Simulation summary

Compound; Case; Theory; Remark; Highest occupied level of the slab's upper half (relative to vacuum) [eV]; Lowest unoccupied level of the slab's upper half (relative to vacuum) [eV]
a rearranged form of amorphous HfO2 with F, after adsorbing 3.3 HF per nm²; 1.20 nm² cell; r²SCAN+rVV10; "a rebuilt layer, which a real surface needn't reach; one patch of a glass that a learned potential made"; -7.94; -2.84